DFT results

Crystal & Space group & System & Functional & Remark & Result & measured \\
\hline
Hf6InSb & Pm-3 & substitutional lead on the antimony site (PbSb), 1 in 4 & HSE06 & - & D(E) averaged from about 0.4 eV below to about 0.4 eV above EF 0.821 states/eV per atom & - \\
Ba3Ga2GeSi & C2/c & - & BEEF-vdW & - & D(E) averaged from about 0.4 eV below to about 0.4 eV above EF 0.458 states/eV per atom & - \\
TiNi3Si4 & Pm & - & r²SCAN & - & a-axis length 5.584 Å; lattice parameter b 2.938 Å; lattice parameter c 6.257 Å & - \\
LaScNi4 & F-43m & neutral lanthanum vacancy (VLa), 24-atom cell & r²SCAN & - & average outward breathing displacement of the defect's nearest neighbours -0.194 Å; displacement d_max of the most displaced host atom 0.836 Å & - \\
cementite-type Cr3C(010) surface & - & 13.2 Å film & r²SCAN & - & electron work function 4.22 eV & - \\
Zr2Ti3Ge4(010) surface & P2_1/c & 13.8 Å film & HSE06 & doubtful: it includes the strain energy of another functional's geometry & specific surface energy 2.23 J/m2 & - \\
Na2AgCl3(100) surface & Immm & 7.9 Å film & HSE06 & - & valence band maximum below the vacuum level 6.57 eV & - \\
Sc5RhAg4 & P4/mmm & (101) surface, 13.0 Å film & MACE-MPA-0 (machine-learned potential) & - & specific surface energy 1.22 J/m2 & - \\
VOF(001) surface & P4_12_12 & 7.6 Å film & r²SCAN & - & maximum local spin moment 1.737 μ_B & - \\
Zn3SSe2 & P3m1 & neutral zinc vacancy (VZn) (site 4 of 6), 36-atom cell & r²SCAN & - & average outward breathing displacement of the defect's nearest neighbours 0.013 Å; displacement d_max of the most displaced host atom 0.146 Å & - \\
ScZr2Co(100) surface & Pnma & 15.4 Å film & GGA-PBEsol & - & D(E) averaged from about 0.2 eV below to about 0.2 eV above EF 1.254 states/eV per atom & - \\
Zr4In2N & I41/amd & (101) surface, 8.7 Å film & r2SCAN+D3(BJ)-ATM+SOC & - & electron work function 3.34 eV & - \\
Mn4GaAl5(010) surface & C2/m & 7.9 Å film & GGA-PBEsol & - & electron work function 4.63 eV & - \\
Ba2Ag4Bi3Sb & P-4m2 & neutral barium vacancy (VBa), 30-atom cell & r2SCAN+SOC & - & D(E) averaged from about 0.4 eV below to about 0.4 eV above EF 0.359 states/eV per atom & - \\
BaSr2PbO5 & P-42m & - & GGA-PBEsol & - & volume 19.1 A^3/atom & - \\
Zr2Pt2GaBi & I-42d & - & GGA-PBEsol & - & enthalpy of formation -0.88 eV per atom & - \\
ZnO & I4cm & (110) surface, 4.5 Å film & LDA & - & valence band maximum below the vacuum level 5.97 eV & ZnO (P63mc): ionisation energy 7.3 eV (n-type, photoelectric emission) \\
In2Al(001) surface & C2/c & 6.7 Å film & r²SCAN & - & electron work function 4.12 eV & - \\
MgCd2S2Te & P3m1 & - & r2SCAN+D4+SOC & - & hole eff. mass (directional harmonic avg.) 0.254 m_0 & - \\
Pb2SiGeO6 & Fm-3m & - & r²SCAN & - & enthalpy of formation -1.77 eV per atom & - \\
Sr2AlNbO6 & Fm-3m & Sb substituting for Nb, 1 in 4 & r²SCAN & - & a-axis length 7.786 Å; average distance from the impurity site to the 6 nearest atoms 1.972 Å; relative change in volume per atom -0.126 % & - \\
Sc2TeSe & R3m & - & r²SCAN & - & enthalpy of formation -1.59 eV per atom & - \\
VNi3 & Pmmn & (100) surface, 6.1 Å film & HSE12s & doubtful: it includes the strain energy of another functional's geometry & specific surface energy 2.28 J/m2 & - \\
Hf2TiSe4Te2 & - & neutral hafnium vacancy (VHf) (next to 3 Se and 3 Te) in a sheet, 27-atom cell, from the pure elements & MS-PBEl & doubtful: it includes the strain energy of another functional's geometry & formation energy E_f 4.81 eV & - \\
La7In & Fm-3m & - & mBEEF & - & D(E) averaged from about 0.4 eV below to about 0.4 eV above EF 1.417 states/eV per atom & - \\
V7Pt(100) surface & I4/mmm & 8.4 Å film & HSE06 & - & calculated band-gap energy 0.00 eV & - \\
KMnCO3F & P-6c2 & substitutional chromium on the manganese site (CrMn), 1 in 6 & PBEsol+DMFT & not the ground state & largest screened d-shell local moment in the paramagnetic phase 4.881 μ_B; highest instantaneous on-site magnetic moment of the d electrons 4.893 μ_B & - \\
Ge4Si5C3 & P3m1 & neutral silicon vacancy (VSi) (site 2 of 5), 48-atom cell & HSE06 & - & D(E) averaged from about 0.4 eV below to about 0.4 eV above EF 0.127 states/eV per atom & - \\
EuHgGeSe4 & Ama2 & substitutional aluminum on the germanium site (AlGe), 1 in 4 & GGA-PBEsol & - & a-axis length 10.54 Å; lattice parameter b 10.41 Å; lattice parameter c 6.621 Å; average distance from the impurity site to the 4 nearest atoms 2.398 Å; relative change in volume per atom -0.579 % & - \\
Ti2AgAl3(11-20) surface & P3m1 & 8.7 Å film & rMS-RPBEl & - & D(E) averaged from about 0.2 eV below to about 0.2 eV above EF 0.734 states/eV per atom & - \\
NaSrAs(110) surface & F-43m & 15.1 Å film & HSE06 & - & calculated minimum direct band gap 1.661 eV & - \\
PbSnS2(010) surface & Pmmn & 8.8 Å film & HSE06 & - & valence band maximum below the vacuum level 4.19 eV & - \\